AgCuCr2Se4 [Cm, no. 8], (001) in-plane biaxial strain of +1% by LDA -> maximum spin magnetic moment on a single atom 2.843 Bohr magnetons, E(ε) − E(0) 1.521 meV per atom, mean biaxial stress (tension positive) 1.341 GPa